Relaxed structures from a DFT study of Ga on As's site near the interface of Al2O3 on cation-terminated In0.5Ga0.5As(001)

They can include metastable forms and reference structures, such as a clean host or a free molecule. Learned potentials proposed many of the starting structures, and made any amorphous part.

A periodic cell (Al58As47Ga29H2In28O98, charge +1, net moment 1 μB), relaxed in HSE06:
262
Lattice="11.849 0 0 0 11.7451 0 0.4268 0.5867 31.418" pbc="T T T"
In 6.516 5.628 0.016
In 0.491 0.104 0.055
Ga 9.091 3.129 0.077
O 7.862 10.577 0.123
Ga 2.66 3.303 0.223
In 11.419 6.604 0.27
In 6.14 0.052 0.451
Ga 2.923 9.167 0.837
Ga 8.966 9.266 0.832
As 4.392 4.733 1.513
As 7.647 1.808 1.65
As 10.259 4.707 1.655
As 7.528 7.459 1.746
As 1.684 1.668 1.823
As 1.541 7.478 1.817
As 10.552 10.774 1.865
As 4.434 10.627 2.004
In 0.053 3.221 3.103
In 5.935 3.268 3.064
Ga 9.029 0.37 3.202
Ga 3.105 6.091 3.16
Ga 8.888 6.073 3.233
In 6.007 8.964 3.272
In 0.085 9.123 3.301
Ga 3.016 0.352 3.382
As 1.689 4.648 4.612
As 7.637 10.55 4.608
As 4.473 1.806 4.708
As 10.315 1.847 4.699
As 7.52 4.632 4.687
As 4.334 7.601 4.713
As 10.301 7.583 4.664
As 1.681 10.56 4.783
In 6.051 0.26 6.111
In 11.887 0.326 6.14
Ga 3.048 3.241 6.125
In 0.092 6.129 6.087
In 5.962 6.139 6.136
Ga 8.961 9.092 6.108
Ga 8.928 3.234 6.169
Ga 3.034 9.096 6.202
As 7.59 1.74 7.638
As 1.657 1.801 7.593
As 4.393 4.679 7.636
As 10.33 4.698 7.603
As 1.649 7.608 7.612
As 7.569 7.631 7.576
As 4.428 10.577 7.621
As 10.304 10.571 7.596
Ga 3.057 0.36 9.014
Ga 8.94 6.163 9.028
In 11.876 9.069 9.033
Ga 8.961 0.28 9.091
In 6.001 3.219 9.099
In 11.911 3.24 9.1
Ga 2.988 6.126 9.052
In 6.017 9.099 9.072
As 1.597 10.646 10.444
As 7.608 4.713 10.542
As 4.429 7.53 10.541
As 10.271 7.628 10.509
As 10.338 1.739 10.568
As 4.388 1.773 10.572
As 1.631 4.742 10.578
As 7.58 10.563 10.569
Ga 3.298 9.382 11.566
In 6.036 0.339 12.029
Ga 3.022 3.279 12.007
Ga 8.986 3.251 12.009
In 11.861 6.256 12.025
Ga 8.935 9.068 12.007
In 11.928 0.31 12.087
In 6.072 6.141 12.112
As 4.378 10.5 13.395
As 7.627 1.823 13.491
As 1.65 1.858 13.489
As 4.448 4.653 13.517
As 10.369 4.671 13.529
As 10.3 10.519 13.468
As 7.671 7.603 13.577
Ga 1.518 7.347 13.863
Ga 3.036 0.304 14.765
Ga 8.99 0.314 14.9
In 6.014 9.12 14.914
In 5.982 3.179 15.036
In 11.934 3.261 15.111
Ga 3.213 6.12 15.083
Ga 9.032 6.068 15.072
In 11.684 9.078 15.136
As 1.604 10.693 16.219
As 4.516 1.446 16.346
As 7.466 10.773 16.31
As 10.388 1.604 16.488
As 7.665 4.536 16.534
As 1.815 4.679 16.522
As 4.598 7.58 16.485
As 10.384 7.411 16.72
Ga 2.926 9.055 17.43
Ga 8.776 9.127 17.517
Ga 3.094 2.871 17.675
In 6.506 6.431 17.858
In 0.42 0.502 18.036
Ga 8.888 2.811 18.025
O 1.546 8.016 18.16
In 6.113 0.381 18.315
In 0.601 6.171 18.35
O 7.435 8.165 18.43
O 1.638 2.106 18.618
O 7.863 1.492 18.939
O 4.363 3.33 18.962
H 9.659 3.709 19.032
O 2.848 10.03 19.091
O 8.779 10.19 19.119
O 3.376 6.012 19.529
O 4.374 0.706 19.604
Al 1.387 8.996 19.602
O 5.771 10.266 19.675
O 0.756 4.61 19.793
Al 4.594 4.836 19.812
O 6.086 5.827 19.813
Al 7.267 9.309 19.788
O 11.54 9.343 19.848
O 11.671 11.771 19.948
Al 1.186 2.945 20.105
Al 10.222 10.643 20.143
Al 4.075 10.795 20.157
O 11.839 6.953 20.468
Al 4.419 2.246 20.6
Al 8.047 1.477 20.768
O 11.494 2.498 20.831
O 6.312 2.209 20.91
O 2.31 8.324 20.949
Al 3.126 6.809 21.017
O 9.606 0.485 21.126
O 2.642 2.925 21.107
O 7.221 8.21 21.209
Al 0.49 5.509 21.272
Al 11.047 8.333 21.336
O 4.787 4.02 21.392
Al 6.231 6.711 21.381
O 9.616 9.515 21.392
O 8.605 3.095 21.507
Al 11.453 0.846 21.648
O 3.228 10.62 21.797
Al 6.748 3.685 21.925
O 7.382 11.928 21.931
Al 10.33 3.281 21.956
O 2.154 5.659 22.008
O 4.583 6.921 21.991
O 4.35 1.182 22.179
O 10.99 4.905 22.248
O 1.285 0.922 22.39
O 6.966 5.434 22.368
Al 3.103 4.079 22.453
O 9.938 7.383 22.468
Al 8.536 8.541 22.498
O 0.379 9.042 22.52
Al 2.195 9.248 22.471
Al 6.026 1.083 22.629
Al 9.017 11.492 22.817
Al 2.908 12.104 22.824
O 10.901 11.423 23.016
O 11.046 2.304 23.253
O 6.565 2.687 23.368
Al 10.311 6.032 23.505
O 1.639 3.742 23.614
O 2.92 8.095 23.628
O 4.192 4.751 23.707
O 8.593 9.954 23.66
Al 1.078 2.054 23.797
Al 3.84 6.556 23.816
O 7.642 7.682 23.835
Al 11.844 10.212 23.812
O 8.881 1.157 23.961
Al 7.308 5.985 24.055
O 1.829 10.324 24.058
O 8.982 5.176 24.25
O 6.215 0.455 24.389
O 2.832 1.282 24.361
O 11.789 6.357 24.444
Al 7.376 1.769 24.61
Al 1.219 5.106 24.732
O 5.317 6.809 24.737
Al 10.345 1.682 24.918
Al 8.211 8.938 25.094
Al 2.437 8.973 25.089
O 12.123 1.456 25.24
O 11.061 9.553 25.236
Al 5.071 4.653 25.251
O 6.83 4.781 25.253
O 2.664 5.94 25.253
O 6.391 9.546 25.399
O 9.511 7.562 25.548
Al 8.568 4.141 25.721
Al 11.438 7.768 25.705
O 10.271 3.361 25.789
Al 3.724 1.467 25.889
Al 5.43 8.16 25.896
Al 6.115 11.225 25.869
O 4.651 3.031 25.973
O 7.871 2.518 26.067
O 1.281 8.312 26.207
O 3.761 8.76 26.207
O 9.783 0.502 26.29
O 1.065 4.309 26.313
O 4.613 11.818 26.548
O 8.629 9.698 26.686
Al 10.321 10.506 26.695
Al 0.769 1.053 26.846
O 4.557 5.362 26.907
Al 2.647 5.109 27.022
O 2.423 1.491 27.125
Al 11.451 3.669 27.094
O 11.169 6.572 27.054
Al 9.406 6.654 27.053
O 6.601 7.473 27.084
O 12.126 11.18 27.061
O 6.98 12.056 27.218
O 8.748 5.049 27.259
Al 8.491 1.286 27.38
Al 2.631 8.098 27.588
Al 4.877 3.672 27.738
O 11.582 2.075 27.878
O 1.949 6.458 27.983
Al 7.662 8.838 28.026
Al 5.623 6.336 28.124
O 3.127 3.816 28.211
O 10.852 9.457 28.21
Al 12.139 6.21 28.447
O 4.195 7.568 28.395
O 6.097 9.705 28.446
Al 5.439 12.128 28.354
O 4.935 2.106 28.478
O 8.804 2.677 28.538
O 6.285 4.622 28.474
O 8.891 7.468 28.462
Al 0.394 10.417 28.612
Al 8.025 4.227 28.719
O 11.774 4.5 28.686
O 1.989 9.533 28.676
Al 3.105 1.962 28.756
O 9.254 12.067 28.84
O 3.739 11.911 29.141
Al 10.596 1.399 29.231
Al 5.219 8.565 29.42
Al 10.016 8.478 29.45
O 8.47 9.509 29.505
O 11.467 7.191 29.679
Al 3.053 10.479 29.745
O 11.78 11.769 29.719
O 6.192 7.107 29.752
Al 8.078 11.159 29.775
O 6.529 12.036 29.835
O 1.742 2.133 29.92
Al 0.649 3.531 30.014
O 8.319 4.751 30.442
O 10.899 2.679 30.563
O 4.198 9.38 30.573
H 4.149 3.249 30.688
O 1.49 4.64 31.071
O 10.449 8.787 31.183
O 2.163 10.782 31.23

A periodic cell (Al58As47Ga29H2In28O98), relaxed in HSE06:
262
Lattice="11.849 0 0 0 11.7451 0 0.4268 0.5867 31.418" pbc="T T T"
In 6.517 5.654 0.025
In 0.511 0.113 0.077
Ga 9.09 3.143 0.071
O 7.875 10.596 0.126
Ga 2.676 3.325 0.24
In 11.421 6.633 0.276
In 6.151 0.07 0.458
Ga 2.941 9.185 0.846
Ga 8.977 9.287 0.844
As 4.4 4.763 1.525
As 10.263 4.725 1.65
As 7.653 1.833 1.655
As 1.695 1.695 1.836
As 1.549 7.509 1.829
As 7.536 7.485 1.755
As 10.563 10.798 1.873
As 4.443 10.653 2.014
In 0.064 3.257 3.118
In 5.947 3.301 3.085
Ga 9.043 0.402 3.215
Ga 3.114 6.125 3.183
Ga 8.903 6.099 3.244
In 6.02 8.995 3.293
In 0.108 9.165 3.326
Ga 3.029 0.384 3.405
As 1.697 4.685 4.627
As 7.655 10.583 4.617
As 4.48 1.847 4.726
As 10.328 1.883 4.711
As 7.53 4.67 4.705
As 4.341 7.638 4.731
As 10.329 7.608 4.664
As 1.689 10.612 4.817
In 6.063 0.294 6.125
In 0.119 6.176 6.124
Ga 8.993 9.119 6.11
In 11.91 0.398 6.195
Ga 3.052 3.283 6.159
Ga 8.945 3.272 6.19
In 5.973 6.182 6.172
Ga 3.04 9.134 6.236
As 7.603 1.779 7.645
As 10.354 4.736 7.627
As 7.604 7.677 7.577
As 4.437 10.629 7.628
As 10.331 10.599 7.602
As 1.666 1.884 7.663
As 4.386 4.728 7.665
As 1.666 7.646 7.656
Ga 8.954 6.198 9.045
Ga 8.991 0.318 9.088
Ga 3.05 0.378 9.061
In 6.003 3.258 9.106
Ga 3.045 6.208 9.138
In 6.038 9.146 9.062
In 11.913 9.141 9.089
In 11.948 3.362 9.203
As 4.495 7.641 10.525
As 10.276 7.674 10.526
As 1.686 10.641 10.486
As 7.586 10.628 10.546
As 4.386 1.83 10.578
As 10.366 1.774 10.576
As 7.618 4.737 10.551
As 1.633 4.914 10.742
Ga 3.043 9.122 11.869
In 11.964 0.292 12.046
In 6.043 0.386 12.023
Ga 3.022 3.312 12.046
Ga 8.986 3.257 12.005
Ga 8.894 9.099 11.983
In 6.037 6.172 12.077
In 11.759 6.423 12.265
As 4.444 10.54 13.311
As 10.31 10.502 13.431
As 1.666 1.831 13.494
As 7.651 1.829 13.497
As 4.446 4.676 13.538
Ga 1.985 7.662 13.49
As 10.338 4.65 13.559
As 7.654 7.602 13.574
Ga 3.068 11.968 14.721
Ga 9.009 0.283 14.892
In 5.978 9.142 14.878
In 5.956 3.148 15.026
Ga 3.108 6.156 15.044
In 11.615 8.824 14.953
In 11.956 3.248 15.094
Ga 8.969 6.021 15.079
As 1.564 10.532 16.063
As 4.488 1.408 16.34
As 7.474 10.746 16.298
As 4.585 7.564 16.449
As 10.4 1.589 16.468
As 1.818 4.662 16.517
As 7.623 4.492 16.55
As 10.351 7.351 16.713
Ga 2.908 9.015 17.395
Ga 8.765 9.09 17.5
Ga 3.081 2.849 17.657
In 6.464 6.412 17.836
In 0.425 0.428 17.965
Ga 8.889 2.785 18.01
O 1.541 7.971 18.155
In 6.107 0.36 18.278
In 0.57 6.136 18.318
O 7.427 8.127 18.419
O 1.631 2.042 18.597
O 7.86 1.468 18.928
O 4.351 3.3 18.957
H 9.664 3.674 19.023
O 2.815 10.024 19.053
O 8.766 10.151 19.112
O 3.381 5.987 19.519
O 4.375 0.678 19.598
Al 1.38 8.966 19.579
O 5.748 10.224 19.66
O 0.749 4.572 19.775
Al 4.592 4.807 19.8
O 6.082 5.798 19.807
Al 7.247 9.276 19.766
O 11.534 9.31 19.837
O 11.661 11.737 19.9
Al 1.181 2.902 20.077
Al 10.213 10.607 20.118
Al 4.058 10.767 20.125
O 11.837 6.924 20.462
Al 4.413 2.22 20.584
Al 8.045 1.454 20.749
O 11.495 2.462 20.829
O 6.31 2.189 20.902
O 2.313 8.309 20.93
Al 3.123 6.789 20.998
O 9.606 0.457 21.104
O 2.632 2.9 21.093
Al 0.492 5.476 21.249
O 7.217 8.188 21.2
Al 11.046 8.305 21.326
O 4.781 3.996 21.385
Al 6.226 6.689 21.366
O 9.621 9.492 21.386
O 8.606 3.071 21.498
Al 11.46 0.798 21.598
O 3.215 10.607 21.776
Al 10.332 3.252 21.949
Al 6.746 3.667 21.911
O 7.385 11.915 21.925
O 2.153 5.638 21.992
O 4.579 6.905 21.981
O 4.348 1.168 22.174
O 10.991 4.88 22.231
O 1.276 0.902 22.376
Al 3.103 4.058 22.438
O 6.965 5.416 22.359
O 9.933 7.359 22.46
Al 8.533 8.523 22.486
O 0.377 9.018 22.512
Al 2.192 9.233 22.452
Al 6.026 1.07 22.616
Al 9.022 11.475 22.8
Al 2.903 12.09 22.811
O 10.907 11.405 22.989
O 11.042 2.314 23.271
O 6.568 2.673 23.356
Al 10.316 6.004 23.486
O 1.638 3.726 23.605
O 2.915 8.083 23.615
O 8.594 9.938 23.647
O 4.187 4.74 23.696
Al 1.058 2.041 23.779
Al 3.835 6.543 23.795
O 7.638 7.669 23.83
Al 11.844 10.197 23.796
O 8.892 1.133 23.954
Al 7.317 5.969 24.041
O 1.827 10.31 24.044
O 8.985 5.162 24.245
O 2.827 1.266 24.351
O 11.782 6.34 24.439
O 6.221 12.188 24.381
Al 7.387 1.753 24.59
Al 1.216 5.09 24.721
O 5.303 6.8 24.731
Al 10.342 1.684 24.922
Al 8.209 8.931 25.085
Al 2.432 8.958 25.076
O 12.12 1.444 25.235
Al 5.064 4.662 25.243
O 6.826 4.78 25.247
O 2.657 5.93 25.241
O 11.06 9.55 25.227
O 6.387 9.542 25.39
O 9.506 7.562 25.548
Al 8.563 4.138 25.724
Al 11.431 7.759 25.697
O 10.268 3.361 25.805
Al 3.723 1.467 25.876
Al 5.426 8.154 25.883
Al 6.12 11.223 25.869
O 7.876 2.51 26.042
O 4.642 3.038 25.967
O 1.275 8.306 26.198
O 3.755 8.751 26.198
O 9.782 0.504 26.297
O 1.062 4.303 26.308
O 4.619 11.824 26.541
O 8.625 9.702 26.674
Al 10.32 10.506 26.686
Al 0.772 1.049 26.837
O 4.547 5.369 26.902
Al 2.64 5.109 27.012
O 2.425 1.489 27.117
Al 11.454 3.666 27.1
O 11.162 6.572 27.056
Al 9.399 6.66 27.055
O 6.59 7.476 27.08
O 12.129 11.176 27.057
O 6.986 12.055 27.221
O 8.728 5.061 27.255
Al 8.489 1.301 27.386
Al 2.629 8.097 27.583
Al 4.868 3.677 27.733
O 11.586 2.067 27.878
O 1.943 6.458 27.975
Al 7.654 8.852 28.019
Al 5.61 6.346 28.125
O 3.118 3.816 28.204
O 10.849 9.462 28.203
O 4.186 7.572 28.4
O 6.083 9.713 28.431
Al 5.443 12.132 28.353
O 4.933 2.11 28.473
O 8.735 2.696 28.525
O 6.261 4.638 28.481
Al 12.134 6.215 28.45
O 8.884 7.482 28.461
Al 0.4 10.408 28.605
Al 7.999 4.248 28.722
O 11.778 4.502 28.688
O 1.994 9.529 28.675
Al 3.104 1.962 28.75
O 9.269 12.095 28.855
O 3.739 11.911 29.133
Al 10.649 1.368 29.249
Al 10.009 8.492 29.449
Al 5.216 8.575 29.417
O 8.465 9.532 29.491
O 6.193 7.123 29.749
O 11.466 7.202 29.68
Al 3.055 10.482 29.748
O 11.81 11.752 29.725
Al 8.089 11.182 29.781
O 6.531 12.04 29.838
O 1.741 2.132 29.916
Al 0.659 3.538 30.021
O 8.316 4.774 30.439
O 10.905 2.679 30.554
O 4.204 9.39 30.574
H 4.151 3.268 30.69
O 1.504 4.649 31.069
O 10.448 8.811 31.176
O 2.176 10.794 31.235

A periodic cell (Al58As47Ga29H2In28O98, charge -1, net moment 1 μB), relaxed in HSE06:
262
Lattice="11.849 0 0 0 11.7451 0 0.4268 0.5867 31.418" pbc="T T T"
In 6.512 5.651 0.032
In 0.509 0.106 0.091
Ga 9.085 3.137 0.072
O 7.872 10.59 0.128
Ga 2.678 3.314 0.246
In 11.414 6.623 0.277
In 6.145 0.061 0.464
Ga 8.971 9.277 0.849
Ga 2.936 9.172 0.85
As 4.401 4.745 1.523
As 10.263 4.71 1.648
As 7.654 1.819 1.651
As 1.696 1.684 1.84
As 1.549 7.486 1.818
As 7.535 7.473 1.759
As 10.563 10.779 1.876
As 4.443 10.633 2.015
In 0.058 3.237 3.128
In 5.946 3.279 3.086
Ga 9.039 0.381 3.218
Ga 3.109 6.1 3.184
Ga 8.902 6.081 3.248
In 6.016 8.974 3.304
In 0.103 9.132 3.324
Ga 3.027 0.359 3.407
As 1.695 4.661 4.628
As 7.654 10.561 4.619
As 4.484 1.817 4.72
As 10.326 1.853 4.71
As 7.532 4.644 4.697
As 4.34 7.605 4.728
As 10.326 7.581 4.668
As 1.693 10.569 4.802
In 6.058 0.263 6.138
In 0.114 6.147 6.136
Ga 8.986 9.092 6.121
In 11.904 0.341 6.181
Ga 3.053 3.248 6.155
Ga 8.941 3.243 6.192
In 5.976 6.15 6.173
Ga 3.037 9.096 6.242
As 7.603 1.748 7.646
As 1.674 1.813 7.623
As 4.394 4.691 7.65
As 10.346 4.7 7.621
As 7.595 7.648 7.579
As 4.439 10.583 7.629
As 10.329 10.561 7.607
As 1.663 7.615 7.661
Ga 3.043 0.327 9.063
Ga 8.983 0.278 9.1
In 6.002 3.226 9.115
In 11.943 3.269 9.15
Ga 3.044 6.155 9.132
Ga 8.958 6.178 9.052
In 6.022 9.096 9.092
In 11.906 9.104 9.114
As 7.615 4.715 10.548
As 4.456 7.61 10.542
As 10.293 7.612 10.543
As 1.682 10.605 10.501
As 10.357 1.736 10.574
As 4.396 1.772 10.567
As 1.628 4.789 10.641
As 7.594 10.577 10.559
Ga 2.983 9.056 11.939
In 6.042 0.338 12.038
Ga 8.986 3.237 12.009
Ga 3.022 3.266 12.013
Ga 8.928 9.063 12.007
In 11.95 0.255 12.062
In 6.024 6.15 12.075
In 11.866 6.307 12.195
As 4.417 10.52 13.322
As 1.661 1.813 13.488
As 7.64 1.813 13.489
As 10.345 4.638 13.537
As 4.427 4.65 13.515
Ga 1.809 7.664 13.527
As 10.31 10.484 13.474
As 7.643 7.588 13.574
Ga 3.069 11.975 14.743
Ga 9 0.283 14.889
In 5.962 9.13 14.885
In 5.964 3.165 15.005
Ga 3.053 6.163 14.964
In 11.736 8.869 14.986
In 11.942 3.234 15.088
Ga 8.994 6.032 15.064
As 1.563 10.623 16.152
As 4.497 1.44 16.337
As 7.465 10.739 16.3
As 4.543 7.546 16.424
As 10.387 1.586 16.48
As 7.626 4.514 16.537
As 1.811 4.667 16.496
As 10.357 7.393 16.696
Ga 2.896 9.027 17.393
Ga 8.761 9.091 17.503
Ga 3.079 2.878 17.649
In 6.443 6.434 17.815
In 0.442 0.466 17.984
Ga 8.878 2.804 17.993
O 1.54 7.968 18.164
In 6.101 0.375 18.259
In 0.521 6.15 18.265
O 7.411 8.139 18.424
O 1.638 2.083 18.612
O 7.852 1.483 18.929
O 4.353 3.313 18.963
H 9.646 3.683 19.024
O 2.824 10.008 19.077
O 8.767 10.155 19.124
O 3.402 6.003 19.526
O 4.371 0.687 19.607
Al 1.377 8.959 19.586
O 5.746 10.235 19.678
O 0.744 4.61 19.766
Al 4.607 4.821 19.797
O 6.098 5.809 19.806
Al 7.241 9.29 19.764
O 11.537 9.333 19.85
O 11.663 11.758 19.918
Al 1.182 2.945 20.077
Al 10.216 10.625 20.117
Al 4.059 10.774 20.129
O 11.83 6.959 20.479
Al 4.409 2.235 20.577
Al 8.046 1.471 20.743
O 11.503 2.488 20.839
O 6.309 2.201 20.909
O 2.309 8.316 20.949
Al 3.131 6.803 20.998
O 9.607 0.482 21.11
O 2.631 2.926 21.099
Al 0.493 5.509 21.24
O 7.223 8.204 21.207
Al 11.046 8.333 21.338
O 4.788 4.014 21.388
Al 6.232 6.703 21.36
O 9.627 9.528 21.409
O 8.605 3.089 21.502
Al 11.464 0.816 21.592
O 3.217 10.624 21.792
Al 10.333 3.273 21.949
Al 6.745 3.684 21.909
O 7.388 11.932 21.928
O 2.156 5.656 21.996
O 4.586 6.923 21.988
O 4.345 1.195 22.179
O 10.995 4.903 22.229
O 1.276 0.921 22.384
Al 3.106 4.078 22.436
O 6.97 5.434 22.361
O 9.93 7.384 22.473
Al 8.531 8.546 22.491
O 0.377 9.04 22.527
Al 2.192 9.25 22.461
Al 6.027 1.093 22.606
Al 9.026 11.488 22.795
Al 2.905 12.113 22.811
O 10.91 11.433 23.003
O 11.04 2.346 23.283
O 6.569 2.693 23.358
Al 10.321 6.021 23.483
O 1.643 3.742 23.612
O 2.917 8.1 23.626
O 4.188 4.758 23.698
O 8.589 9.957 23.658
Al 1.055 2.062 23.78
Al 3.838 6.561 23.792
O 7.637 7.685 23.838
Al 11.844 10.22 23.805
O 8.893 1.145 23.956
Al 7.328 5.981 24.039
O 1.824 10.325 24.062
O 8.993 5.177 24.25
O 6.218 0.461 24.379
O 2.828 1.281 24.357
O 11.783 6.355 24.444
Al 7.388 1.767 24.584
Al 1.217 5.104 24.723
O 5.297 6.813 24.742
Al 10.342 1.695 24.92
Al 8.207 8.945 25.089
Al 2.429 8.973 25.085
O 12.121 1.458 25.237
Al 5.066 4.684 25.244
O 6.829 4.799 25.249
O 2.657 5.942 25.248
O 11.059 9.563 25.233
O 6.385 9.555 25.397
O 9.506 7.577 25.556
Al 8.563 4.149 25.727
Al 11.429 7.771 25.7
O 10.266 3.369 25.815
Al 3.726 1.481 25.876
Al 5.423 8.168 25.889
Al 6.121 11.24 25.864
O 7.873 2.521 26.039
O 4.643 3.054 25.967
O 1.274 8.315 26.207
O 3.753 8.765 26.208
O 9.784 0.514 26.3
O 1.061 4.313 26.311
O 4.621 11.836 26.543
O 8.624 9.714 26.679
Al 10.319 10.516 26.688
Al 0.777 1.056 26.836
O 4.547 5.38 26.907
Al 2.641 5.117 27.013
O 2.428 1.498 27.119
Al 11.457 3.67 27.104
O 11.162 6.577 27.057
Al 9.399 6.669 27.058
O 6.589 7.487 27.085
O 12.132 11.185 27.061
O 6.988 12.063 27.221
O 8.724 5.072 27.259
Al 8.489 1.313 27.386
Al 2.629 8.103 27.587
Al 4.867 3.686 27.733
O 11.59 2.071 27.88
O 1.944 6.464 27.98
Al 7.654 8.862 28.021
Al 5.61 6.354 28.129
O 3.119 3.824 28.206
O 10.851 9.467 28.203
O 4.187 7.578 28.405
O 6.084 9.72 28.436
Al 5.447 12.139 28.354
O 4.934 2.118 28.472
O 8.718 2.705 28.523
O 6.258 4.647 28.485
Al 12.135 6.217 28.451
O 8.883 7.489 28.463
Al 0.405 10.409 28.604
Al 7.994 4.258 28.725
O 11.779 4.505 28.692
O 1.999 9.535 28.678
Al 3.105 1.968 28.754
O 9.274 12.106 28.859
O 3.744 11.917 29.136
Al 10.665 1.361 29.253
Al 10.01 8.496 29.45
Al 5.219 8.58 29.421
O 8.471 9.542 29.488
O 11.466 7.206 29.678
O 11.816 11.747 29.73
O 6.194 7.128 29.753
Al 3.059 10.489 29.753
Al 8.094 11.191 29.784
O 6.534 12.047 29.838
O 1.738 2.129 29.913
Al 0.66 3.536 30.023
O 8.315 4.776 30.441
O 10.906 2.675 30.552
O 4.206 9.393 30.576
H 4.142 3.246 30.689
O 1.508 4.643 31.07
O 10.443 8.805 31.177
O 2.178 10.791 31.239
